Calculated properties

With HSE06 ΔSCF on r2SCAN geometries, we obtain for Ga on Hf's site next to W on Hf's site in HfZrO4 [Pc] (polar orthorhombic phase, Hf and Zr in alternate (001) planes, charge +1, atom: Ga with 6 O at 1.94 to 2.26 Å, part of the defect) (remark: such values missed their lab check, which had only other elements) a Ga 2p BE shift referenced to the gallium-on-hafnium defect with charge -1 of 0.14 eV.

With r2SCAN ΔSCF, we obtain for a Ga atom (with a share of the trapped electrons; neighbours O at 1.85, 1.88 and 1.97 Å; nearest metal Ga at 2.65 Å; 1.42 Å from the defect) at an O vacancy (charge 0; the missing O was bonded to 2 Ga and 1 Zn; nearest metals Ga at 1.4 Å, Ga at 1.5 Å, Zn at 2.1 Å, Zn at 3.1 Å and Ga at 3.1 Å) in amorphous gallium-zinc oxide (2:1 Ga:Zn) (remark: not checked against measurements; a learned potential made the glass) a Ga 2p XPS binding energy shift vs. the mean over Ga atoms in the defect-free film of -0.40 eV.

With LAK ΔSCF on r2SCAN geometries, we obtain for a Ga atom (neighbours O at 1.81, 1.85 and 1.95 Å; H at 1.55 Å; nearest metal Ga at 2.73 Å; 1.55 Å from the defect) at an O vacancy holding one H (charge +1; as H on metal; the missing O was bonded to 3 Ga; nearest metals Ga at 1.6 Å, Ga at 2.0 Å, Ga at 3.0 Å, Ga at 3.1 Å and Zn at 3.3 Å) in amorphous Ga-Zn oxide (Ga:Zn = 5:1) (remark: not checked against measurements; a learned potential made the glass; includes a lasting rearrangement of the glass; without the cell's charged background, about 0.2 eV higher per unit of positive charge) a Ga 2p XPS binding energy shift vs. the mean over Ga atoms in the defect-free film of -0.09 eV.

Calculations on a Ga atom (bonded to 3 N at 1.86 to 1.87 Å; 2.4 Å from the defect's centre; 4.3 Å into the GaN from the interface at the N face (000-1) of GaN) at an N vacancy (charge +3; 3.6 Å into the GaN from the interface at the N face (000-1) of GaN) in a stack of pseudomorphic Al0.25Ga0.75N on GaN(0001) with PBEsol ΔSCF on HSE06 geometries (remark: atoms' shifts narrowly missed their lab check; one small model of the interface; the alloy is an ordered stand-in; a final state kept from drawing electrons into an empty level) yield an E_B(Ga 2p) − ⟨E_B⟩(Ga 2p inside defect-free GaN) of 1.67 eV, a ΔE_init(Ga 2p) relative to the mean binding energy inside defect-free GaN of 1.89 eV and a Ga 2p final-state shift vs. the average peak position in the interior of the pristine GaN of -0.22 eV.

Calculations on Te on P's site next to a vacancy of Ga in zinc-blende GaP [F-43m] (charge -2, atom: Ga with 3 P at 2.35 to 2.36 Å and 1 Te at 2.61 Å, 2.6 Å from the defect) with PBEsol ΔSCF on r2SCAN geometries (remark: such values missed their lab check, which had only other elements; one k-point can split like atoms by about 0.3 eV) yield a change in gallium 2p binding energy from its perfect-crystal value of -0.44 eV.

With LAK ΔSCF on r2SCAN geometries, we obtain for a Ga atom (with a share of the trapped electrons; neighbours O at 1.85, 1.88 and 1.88 Å; nearest metal In at 2.54 Å; 2.83 Å from the defect) at an O vacancy holding one H (charge -1; as H on metal; the missing O was bonded to 3 In and 1 Ga; nearest metals Ga at 1.8 Å, In at 2.2 Å, In at 2.4 Å, In at 2.7 Å and Ga at 2.8 Å) in amorphous indium-gallium oxide (1:2 In:Ga) (remark: not checked against measurements; a learned potential made the glass; metals trap two of the electrons, and in HSE06 such forms are almost never as stable as charge +1; includes a lasting rearrangement of the glass; without the cell's charged background, about 0.2 eV higher per unit of positive charge) a Ga 2p XPS binding energy shift vs. the mean over Ga atoms in the defect-free film of -0.77 eV.

With HSE06 ΔSCF on r2SCAN geometries, we obtain for a Ga atom (with a share of the trapped electrons; neighbours O at 1.87, 1.92 and 1.93 Å; nearest metal Ga at 2.64 Å; 1.58 Å from the defect) at an O vacancy (charge 0; the missing O was bonded to 3 Ga; nearest metals Ga at 1.6 Å, Ga at 1.7 Å, Ga at 2.4 Å, Zn at 3.0 Å and Zn at 3.4 Å) in amorphous Ga-Zn oxide (Ga:Zn = 1:1) (remark: not checked against measurements; a learned potential made the glass) a Ga 2p XPS binding energy shift vs. the mean over Ga atoms in the defect-free film of -0.22 eV.

With LAK ΔSCF on r2SCAN geometries, we obtain for a Ga atom (with a share of the trapped electrons; neighbours O at 1.84, 1.93 and 2.01 Å; nearest metal Zn at 2.39 Å; 1.67 Å from the defect) at an O vacancy with one H 3.5 Å away (charge -1; as H on metal; the missing O was bonded to 1 Ga and 3 Zn; the metals nearest to the vacant site are Zn at 1.5 Å, Ga at 1.7 Å, Zn at 2.0 Å, In at 3.3 Å and Ga at 3.5 Å) in amorphous 3:2:1 indium-gallium-zinc oxide (remark: not checked against measurements; a learned potential made the glass; metals trap two of the electrons, and in HSE06 such forms are almost never as stable as charge +1; without the cell's charged background, about 0.2 eV higher per unit of positive charge) a Ga 2p XPS binding energy shift vs. the mean over Ga atoms in the defect-free film of -0.36 eV.

Calculations on a Ga atom (neighbours O at 1.87, 1.91 and 1.92 Å; H at 1.55 Å; nearest metal In at 3.01 Å; 1.55 Å from the defect) at an O vacancy with one H 2.3 Å away (charge -1; as H on metal; the missing O was bonded to 1 In and 2 Ga; the metals nearest to the vacant site are Ga at 1.7 Å, In at 1.7 Å, Ga at 2.2 Å, Zn at 3.2 Å and In at 3.2 Å) in amorphous 2:1:1 indium-gallium-zinc oxide with LAK ΔSCF on r2SCAN geometries (remark: not checked against measurements; a learned potential made the glass; it may ionize in a larger cell; metals trap two of the electrons, and in HSE06 such forms are almost never as stable as charge +1; without the cell's charged background, about 0.2 eV higher per unit of positive charge) yield a Ga 2p XPS binding energy shift vs. the mean over Ga atoms in the defect-free film of 0.11 eV.

Calculations on a Ga atom (with a share of the trapped electrons; neighbours O at 1.91, 1.93 and 2.02 Å; nearest metal Ga at 2.40 Å; 1.63 Å from the defect) at an O vacancy holding one H (charge -1; as H on metal; the missing O was bonded to 3 Ga; nearest metals Ga at 1.6 Å, Ga at 1.9 Å, Ga at 2.1 Å, Ga at 3.2 Å and Ga at 3.4 Å) in Ga2O3 in the amorphous state with HSE06 ΔSCF on r2SCAN geometries (remark: not checked against measurements; a learned potential made the glass; metals trap two of the electrons; without the cell's charged background, about 0.2 eV higher per unit of positive charge) yield a Ga 2p XPS binding energy shift vs. the mean over Ga atoms in the defect-free film of -0.41 eV.

Calculations on a Ga atom (with a share of the trapped electrons; neighbours O at 1.83, 1.89 and 1.90 Å; nearest metal Zn at 2.58 Å; 1.59 Å from the defect) at an O vacancy (charge 0; the missing O was bonded to 1 Ga and 2 Zn; nearest metals Zn at 1.3 Å, Ga at 1.6 Å, Zn at 1.7 Å, Zn at 3.4 Å and Ga at 3.5 Å) in amorphous Ga-Zn oxide (Ga:Zn = 1:2) with LAK ΔSCF on r2SCAN geometries (remark: not checked against measurements; a learned potential made the glass) yield a Ga 2p XPS binding energy shift vs. the mean over Ga atoms in the defect-free film of -0.48 eV.

Calculations on Ga on Zr's site next to Ga on Zr's site in monoclinic ZrO2 [P21/c] (charge -2, atom: Ga with 6 O at 1.94 to 2.32 Å, part of the defect) with r2SCAN ΔSCF (remark: such values missed their lab check, which had only other elements) yield a Ga 2p BE shift referenced to the gallium-on-zirconium defect with charge -1 of -0.30 eV, an initial-state component of the Ga 2p XPS chemical shift, referenced to gallium substituting for zirconium in the -1 charge state of -0.31 eV and a core-hole screening contribution to the Ga 2p binding-energy shift with respect to substitutional Ga_Zr with charge -1 of 0.01 eV.

Calculations on a Ga atom (neighbours O at 1.86, 1.90, 1.94, 2.05 and 2.07 Å; nearest metal Ga at 2.77 Å; 2.53 Å from the defect) at interstitial H (charge +1; as a hydroxyl; nearest metals Ga at 2.5 Å, In at 2.6 Å, In at 2.7 Å, Ga at 2.9 Å and Zn at 3.0 Å) in amorphous In-Ga-Zn oxide (In:Ga:Zn = 1:1:2) with r2SCAN ΔSCF (remark: not checked against measurements; a learned potential made the glass; without the cell's charged background, about 0.2 eV higher per unit of positive charge) yield a Ga 2p XPS binding energy shift vs. the mean over Ga atoms in the defect-free film of 0.28 eV.

Calculations on a Ga atom (neighbours O at 1.81, 1.83, 1.85 and 1.87 Å; nearest metal Ga at 2.95 Å; 2.35 Å from the defect) at interstitial H (charge +1; as a hydroxyl; nearest metals Ga at 2.3 Å, Ga at 2.4 Å, Ga at 2.7 Å, Ga at 2.8 Å and In at 2.9 Å) in amorphous In-Ga oxide (In:Ga = 1:1) with HSE06 ΔSCF on r2SCAN geometries (remark: not checked against measurements; a learned potential made the glass; without the cell's charged background, about 0.2 eV higher per unit of positive charge) yield a Ga 2p XPS binding energy shift vs. the mean over Ga atoms in the defect-free film of 0.76 eV.

With HSE06 ΔSCF on r2SCAN geometries, we obtain for a Ga atom (neighbours O at 1.82, 1.87, 1.95, 2.12 and 2.19 Å; nearest metal In at 3.06 Å) in amorphous In-Ga oxide (In:Ga = 2:1) (defect-free, quenched sample 3) (remark: not checked against measurements; a learned potential made the glass) a Ga 2p XPS binding energy shift vs. the mean over Ga atoms in the defect-free film of -0.02 eV.

With r2SCAN ΔSCF on HSE06 geometries, we obtain for a Ga atom (bonded to 5 O at 1.81 to 2.21 Å; 3.7 Å from the defect's centre; 0.9 Å into the amorphous InGaZnO4 from the interface) at C on O's site with added H (charge +7; 4.6 Å into the amorphous InGaZnO4 from the interface) in a stack of bilayer of a-Al2O3 on top of a-InGaZnO4 (remark: atoms' shifts narrowly missed their lab check; one small model of the interface; includes a wider rearrangement of the stack; an unsure alignment; atoms move off their sites) a ΔE_B(Ga 2p) referenced to the average line position inside the a-InGaZnO4 layer without the defect of 1.59 eV.

With r2SCAN ΔSCF, we obtain for a Ga atom (with a share of the trapped electrons; neighbours O at 1.86, 1.88 and 1.94 Å; nearest metal In at 3.07 Å; 1.67 Å from the defect) at an O vacancy (charge 0; the missing O was bonded to 2 In and 2 Ga; nearest metals Ga at 1.7 Å, In at 1.9 Å, Ga at 2.6 Å, In at 2.7 Å and Ga at 3.6 Å) in amorphous In-Ga-Zn oxide (In:Ga:Zn = 2:3:1) (remark: not checked against measurements; a learned potential made the glass) a Ga 2p XPS binding energy shift vs. the mean over Ga atoms in the defect-free film of -1.04 eV.

With r2SCAN ΔSCF, we obtain for the (Ga_Mg + Al_Mg) complex in B1 MgO (charge 0, atom: Ga with 6 O at 2.28 to 2.34 Å and 5 Mg at 2.93 to 2.95 Å, part of the defect) (remark: such values missed their lab check, which had only other elements) a Ga 2p BE shift referenced to the gallium-on-magnesium defect with charge +1 of -2.35 eV, an initial-state component of the Ga 2p XPS chemical shift, referenced to gallium substituting for magnesium in the +1 charge state of -1.85 eV and a core-hole screening contribution to the Ga 2p binding-energy shift with respect to substitutional Ga_Mg with charge +1 of -0.50 eV.

With HSE06 ΔSCF on r2SCAN geometries, we obtain for a Ga atom (with a share of the trapped electrons; neighbours O at 1.88, 1.91, 2.04 and 2.12 Å; nearest metal In at 2.75 Å; 2.75 Å from the defect) at interstitial H (charge -1; as a hydroxyl; nearest metals Zn at 2.4 Å, Zn at 2.4 Å, Zn at 2.4 Å, Ga at 2.6 Å and In at 2.7 Å) in amorphous 5:1:6 indium-gallium-zinc oxide (remark: not checked against measurements; a learned potential made the glass; it may ionize in a larger cell; metals trap two of the electrons, and in HSE06 such forms are almost never as stable as charge +1; includes a lasting rearrangement of the glass; without the cell's charged background, about 0.2 eV higher per unit of positive charge) a Ga 2p XPS binding energy shift vs. the mean over Ga atoms in the defect-free film of -1.22 eV.

Calculations on a Ga atom (neighbours O at 1.80, 1.81, 1.85 and 1.91 Å; nearest metal Ga at 2.85 Å; 2.44 Å from the defect) at interstitial H (charge +1; as a hydroxyl; nearest metals Ga at 2.4 Å, Ga at 2.5 Å, Ga at 2.5 Å, Zn at 2.6 Å and In at 3.1 Å) in amorphous 1:3:2 indium-gallium-zinc oxide with HSE06 ΔSCF on r2SCAN geometries (remark: not checked against measurements; a learned potential made the glass; without the cell's charged background, about 0.2 eV higher per unit of positive charge) yield a Ga 2p XPS binding energy shift vs. the mean over Ga atoms in the defect-free film of 0.35 eV.

Calculations on a Ga atom (neighbours O at 1.83, 1.84, 1.92 and 2.01 Å; H at 1.79 Å; nearest metal Ga at 2.99 Å; 1.79 Å from the defect) at an O vacancy with one H 2.1 Å away (charge -1; as H on metal; the missing O was bonded to 1 In and 3 Zn; the metals nearest to the vacant site are Zn at 1.6 Å, Zn at 1.9 Å, In at 2.0 Å, Zn at 2.7 Å and Zn at 3.3 Å) in amorphous 3:1:1 indium-gallium-zinc oxide with r2SCAN ΔSCF (remark: not checked against measurements; a learned potential made the glass; it may ionize in a larger cell; metals trap two of the electrons, and in HSE06 such forms are almost never as stable as charge +1; without the cell's charged background, about 0.2 eV higher per unit of positive charge) yield a Ga 2p XPS binding energy shift vs. the mean over Ga atoms in the defect-free film of -0.27 eV.

With r2SCAN ΔSCF, we obtain for a Ga atom (with a share of the trapped electrons; neighbours O at 1.91, 1.93 and 1.96 Å; nearest metal Zn at 2.55 Å; 1.65 Å from the defect) at an O vacancy with one H 2.5 Å away (charge -1; as H on metal; the missing O was bonded to 1 Ga and 2 Zn; the metals nearest to the vacant site are Zn at 1.3 Å, Ga at 1.7 Å, Ga at 2.8 Å, Zn at 2.9 Å and Zn at 3.4 Å) in amorphous 1:3:6 indium-gallium-zinc oxide (remark: not checked against measurements; a learned potential made the glass; metals trap two of the electrons, and in HSE06 such forms are almost never as stable as charge +1; without the cell's charged background, about 0.2 eV higher per unit of positive charge) a Ga 2p XPS binding energy shift vs. the mean over Ga atoms in the defect-free film of -0.48 eV.

With r2SCAN ΔSCF, we obtain for a Ga atom (neighbours O at 1.80, 1.83 and 1.90 Å; H at 1.69 Å; nearest metal Zn at 2.87 Å; 1.6 Å from the defect) at an O vacancy holding one H (charge +1; as H on metal; the missing O was bonded to 2 In, 1 Ga and 1 Zn; nearest metals Ga at 1.6 Å, Zn at 2.1 Å, In at 2.4 Å, In at 2.5 Å and Ga at 3.2 Å) in amorphous 4:1:1 indium-gallium-zinc oxide (remark: not checked against measurements; a learned potential made the glass; without the cell's charged background, about 0.2 eV higher per unit of positive charge) a Ga 2p XPS binding energy shift vs. the mean over Ga atoms in the defect-free film of 0.05 eV.

Calculations on a Ga atom (bonded to 1 H at 1.78 Å and 4 N at 1.97 to 2.02 Å; bonded to the added H; 4.2 Å into the GaN from the interface at the N face (000-1) of GaN) at interstitial H (charge -1; 4.9 Å into the GaN from the interface at the N face (000-1) of GaN) in a stack of GaN(0001) with an overlayer of Al2SiO5 with r2SCAN ΔSCF on HSE06 geometries (remark: atoms' shifts narrowly missed their lab check; one small model of the interface) yield a defect-induced shift in the Ga 2p binding energy of the same atom of -0.77 eV.

With r2SCAN ΔSCF on HSE06 geometries, we obtain for a Ga atom (bonded to 3 N at 1.87 to 1.89 Å; 3.2 Å from the defect's centre; 1.1 Å into the GaN from the interface at the Ga face (0001) of GaN) at an O vacancy with added H (charge +1; 0.9 Å into the amorphous SiO2 from the interface at the Ga face (0001) of GaN) in a stack of SiO2 on polar-face GaN (remark: atoms' shifts narrowly missed their lab check; one small model of the interface) a defect-induced shift in the Ga 2p binding energy of the same atom of 0.70 eV.

With r2SCAN ΔSCF, we obtain for the nearest metal to an H on metal at an O vacancy holding one H (charge -1; with two electrons trapped on metals) in amorphous 1:2:1 indium-gallium-zinc oxide (remark: not checked against measurements; a learned potential made the glass; without the cell's charged background, about 0.2 eV higher per unit of positive charge; some sites may ionize in a larger cell; some sites aren't minima in HSE06; some sites include a lasting rearrangement of the glass; most sites are probably less stable than at charge +1) a mean Ga 2p core-level binding-energy shift over 15 Ga sites (relative to the Ga mean in the defect-free film) of -0.24 eV, a min. ΔBE(Ga 2p) (15 Ga sites, vs. mean Ga BE of the defect-free film) of -0.77 eV, a XPS binding-energy shift of Ga 2p from the gallium average in the defect-free film (highest value among 15 sites where the probed atom is Ga) of 0.27 eV, a site-averaged gallium 2p core-electron binding energy shift (ΔCEBE) for the 9 sites bonded to 3 oxygen and 1 hydrogen atoms, relative to the gallium mean in the defect-free film of -0.16 eV and a site-averaged gallium 2p core-electron binding energy shift (ΔCEBE) for the 6 sites bonded to 4 oxygen and 1 hydrogen atoms, relative to the gallium mean in the defect-free film of -0.35 eV.

With HSE06 ΔSCF on r2SCAN geometries, we obtain for the (Ga_Ti + Al_Ti) complex in rutile TiO2 (charge -2, atom: Ga with 6 O at 1.96 to 1.99 Å, part of the defect) (remark: such values missed their lab check, which had only other elements) a Ga 2p BE shift referenced to the gallium-on-titanium defect with charge -1 of -0.01 eV.

With PBEsol ΔSCF on HSE06 geometries, we obtain for a Ga atom (bonded to 3 N at 2.17 to 2.27 Å; 0.0 Å from the defect's centre; 0.2 Å into the Al0.25Ga0.75N from the interface at the metal face (0001) of Al0.25Ga0.75N) at a Ga dangling bond (backed by three N) (charge -1; 0.2 Å into the Al0.25Ga0.75N from the interface at the metal face (0001) of Al0.25Ga0.75N) in a stack of SiO2 on the polar faces of Al0.25Ga0.75N (remark: atoms' shifts narrowly missed their lab check; one small model of the interface) a defect-induced shift in the Ga 2p binding energy of the same atom of -1.32 eV, an initial-state part of the defect-induced Ga 2p BE shift (same atom, with vs. without the defect) of -1.04 eV and a Ga 2p chemical shift due to final-state effects, relative to the same atom in the defect-free system of -0.28 eV.

Calculations on a Ga atom (with a share of the trapped electrons; neighbours O at 1.88, 1.97 and 2.03 Å; nearest metal Ga at 2.52 Å; 1.51 Å from the defect) at an O vacancy with one H 2.2 Å away (charge -1; as H on metal; the missing O was bonded to 3 Ga; the metals nearest to the vacant site are Ga at 1.5 Å, Ga at 1.6 Å, Ga at 2.2 Å, In at 3.2 Å and Ga at 3.4 Å) in amorphous indium-gallium oxide (1:5 In:Ga) with HSE06 ΔSCF on r2SCAN geometries (remark: not checked against measurements; a learned potential made the glass; metals trap two of the electrons, and in HSE06 such forms are almost never as stable as charge +1; without the cell's charged background, about 0.2 eV higher per unit of positive charge) yield a Ga 2p XPS binding energy shift vs. the mean over Ga atoms in the defect-free film of -0.37 eV.

With HSE06 ΔSCF on r2SCAN geometries, we obtain for In on Ga's site next to interstitial Ga in wurtzite GaN [P63mc] (charge +3, atom: Ga with 4 N at 1.93 to 2.31 Å and 6 Ga at 2.38 to 2.63 Å, part of the defect) (remark: such values missed their lab check, which had only other elements) a change in gallium 2p binding energy from its perfect-crystal value of 2.83 eV.

With HSE06 ΔSCF on r2SCAN geometries, we obtain for a random atom in a-InGaZnO4 (cooling rate 3 K/ps) (defect-free) (remark: not checked against measurements; a learned potential made the glass) a mean Ga 2p core-level binding-energy shift over 16 sites (relative to the Ga mean in the defect-free film) of -0.07 eV, a lowest Ga 2p core-level shift among 16 sites, relative to the mean Ga 2p binding energy of the defect-free film of -0.57 eV, a Ga 2p BE shift vs. the defect-free film's Ga mean (highest of 16 sites) of 0.40 eV, a 1σ spread of the Ga 2p core-level binding-energy shift over 16 sites of 0.26 eV and a Ga 2p core-level shift (CLS) averaged over the 13 sites with 4 O as bonded neighbours and referenced to the mean Ga binding energy in the defect-free film of -0.11 eV.